Simulation summary

Calculations on the (11-20) surface of Hf2Ta2CN3 in P-3m1, trigonal (7.7 Å thick film) with AM05 yield a DOS near E_F (about ±0.2 eV) of 0.542 states/eV per atom.

Calculations on Sn2AsTe in P-3m1 with GGA-PBEsol yield a DOS near E_F (about ±0.4 eV) of 0.461 states/eV per atom.

With GGA-PBEsol, we obtain for TiRu4Ge3 in Pmmm a Debye temperature (elastic) of 423.0 K.

Calculations on K2AuBr4 in P4/mmm, tetragonal with PET-OMAD-S (machine-learned potential) yield a VRH shear modulus G of 7.97 GPa, a polycrystalline Young's modulus (Hill) of 19.75 GPa, a second-order elastic constant C11 of 28.51 GPa, a second-order elastic constant C12 of 8.48 GPa, a second-order elastic constant C13 of 4.49 GPa and a second-order elastic constant C33 of 22.89 GPa.

Calculations on a neutral hydrogen interstitial (H_{i}) in In5GaTeSe5 in P3m1, trigonal (36-atom supercell, referenced to the pure elements) with DFT-LDA (remark: doubtful: it includes the strain energy of another functional's geometry) yield a formation energy E_f of 1.31 eV.

With r²SCAN, we obtain for In substituting for Ge in Li2ZnGeS4 in Pc (1 in 4) a lattice parameter a of 6.310 Å, a b of 6.551 Å, a c-axis length of 10.09 Å, an average distance from the dopant site to its 4 nearest neighbors of 2.449 Å and a lattice volume change on a per-atom basis of 1.626 %.

With HISS, we obtain for CdHgZnTe3 in P3m1 a theoretical largest eigenvalue gap in the neighborhood of the Fermi level of 1.207 eV and a theoretical energy gap between occupied and unoccupied states of 1.207 eV.

With GAM, we obtain for the (100) surface of BaPtSi3 in I4mm, tetragonal (6.6 Å thick film) a DOS near E_F (about ±0.2 eV) of 0.513 states/eV per atom.